Q: What does r²SCAN give for GdRhZn (Pnma)?
A: The NN Rh–Zn separation is 2.62 Å and the NN Gd–Rh separation is 2.92 Å.

Q: What does r²SCAN give for MgHf2Zn2 (P4/mbm)?
A: The nearest-neighbour Zn–Zn distance is 2.57 Å, the NN Hf–Zn separation is 2.72 Å and the NN Mg–Zn separation is 2.87 Å.